a (001) superlattice of perovskite SrTiO3 and BaTiO3, 3 and 1 cation planes in turn, stress-free, space group Cm, pseudocubic axes a ≤ b | PBEsol on r2SCAN+rVV10 geometries (remark: not checked against measurements; its symmetry isn't settled) | a-axis Born effective charge averaged over the Ti atoms 6.96 e | average Born effective charge of Ti along the b axis 6.96 e | mean Z*cc(Ti) 6.87 e | a-axis Born effective charge averaged over the O atoms -3.19 e | average Born effective charge of O along the b axis -3.19 e | mean Z*cc(O) -3.16 e
anatase TiO2 with 2 Al for Ti and 2 interstitial H in 8 formula units, lowest arrangement found, stress-free, space group P21, the ideal anatase cell's axes a ≤ b | PBEsol on r2SCAN+rVV10 geometries (remark: not checked against measurements) | a-axis Born effective charge averaged over the Ti atoms 6.51 e | average Born effective charge of Ti along the b axis 6.51 e | mean Z*cc(Ti) 4.65 e | a-axis Born effective charge averaged over the Al atoms 2.78 e | average Born effective charge of Al along the b axis 2.78 e | mean Z*cc(Al) 3.97 e
Al-substituted rutile TiO2 (16-f.u. supercell, 2 Al_Ti, 1 oxygen vacancy), one special quasirandom structure, stress-free, monoclinic Cm, axes of the ideal rutile cell ordered a ≤ b | PBEsol on r2SCAN+rVV10 geometries (remark: not checked against measurements) | a-axis Born effective charge averaged over the Ti atoms 5.66 e | average Born effective charge of Ti along the b axis 5.66 e | mean Z*cc(Ti) 6.89 e | a-axis Born effective charge averaged over the Al atoms 3.59 e | average Born effective charge of Al along the b axis 3.59 e | mean Z*cc(Al) 3.87 e
rutile-structured TiO2 with Ti-site co-substitution of 2 Mg and 4 Ta per 12-f.u. supercell, lowest arrangement found, stress-free, space group Cmmm, the ideal rutile cell's axes a ≤ b | PBEsol on r2SCAN+rVV10 geometries (remark: not checked against measurements) | a-axis Born effective charge averaged over the Ti atoms 5.66 e | average Born effective charge of Ti along the b axis 5.66 e | mean Z*cc(Ti) 7.32 e | a-axis Born effective charge averaged over the Mg atoms 2.25 e | average Born effective charge of Mg along the b axis 2.25 e | mean Z*cc(Mg) 2.59 e
anatase-type TiO2 doped with 1 Ti-site Ca and 2 O-site F per 8 formula units, lowest-energy configuration found, relaxed to zero stress, space group P-42m, parent anatase axes with a ≤ b | PBEsol on r2SCAN+rVV10 geometries (remark: not checked against measurements) | a-axis Born effective charge averaged over the Ti atoms 6.16 e | average Born effective charge of Ti along the b axis 6.16 e | mean Z*cc(Ti) 5.44 e | a-axis Born effective charge averaged over the Ca atoms 2.41 e | average Born effective charge of Ca along the b axis 2.41 e | mean Z*cc(Ca) 2.90 e
a (110) superlattice of rutile TiO2 and GeO2, 2 and 2 cation planes in turn, stress-free, space group Pmma, the ideal rutile cell's axes a ≤ b | PBEsol on r2SCAN+rVV10 geometries (remark: not checked against measurements) | a-axis Born effective charge averaged over the Ti atoms 5.48 e | average Born effective charge of Ti along the b axis 5.48 e | mean Z*cc(Ti) 7.65 e | a-axis Born effective charge averaged over the Ge atoms 4.67 e | average Born effective charge of Ge along the b axis 4.67 e | mean Z*cc(Ge) 4.46 e
rutile-type TiO2–ZrO2 superlattice with (100) interfaces, alternating 3 and 3 cation layers, zero stress, space group P2, axes of the ideal rutile cell | PBEsol on r2SCAN+rVV10 geometries (remark: not checked against measurements) | a-axis Born effective charge averaged over the Ti atoms 5.16 e | average Born effective charge of Ti along the b axis 6.09 e | mean Z*cc(Ti) 6.02 e | a-axis Born effective charge averaged over the Zr atoms 6.38 e | average Born effective charge of Zr along the b axis 5.57 e | mean Z*cc(Zr) 6.48 e
rutile TiO2, (100) film strained 25% of the way to the lattice of MoO2, space group Pnnm, the ideal rutile cell's axes | PBEsol on r2SCAN+rVV10 geometries (remark: not checked against measurements) | a-axis Born effective charge averaged over the Ti atoms 6.11 e | average Born effective charge of Ti along the b axis 6.25 e | mean Z*cc(Ti) 7.68 e | a-axis Born effective charge averaged over the O atoms -3.06 e | average Born effective charge of O along the b axis -3.13 e | mean Z*cc(O) -3.84 e